Simulation summary

1. monoclinic Sc7InO12 in Pm: PBEsol (remark: doubtful: the cell and its end members may not have kept one structure) Sc2O3–In2O3 mixing energy (Pnma endmembers as reference) 9.139 meV atom⁻¹